With RPBE, we obtain for Si diffusion along the Σ3 (111)[1-10] symmetric tilt grain boundary in fcc Rh (remark: the same calculation in r2SCAN missed its lab check) an Em of the Si–vacancy complex on Rh sites, ∥ [1-10] of 0.97 eV and an Em of the Si–vacancy complex on Rh sites, ∥ [11-2] of 0.97 eV.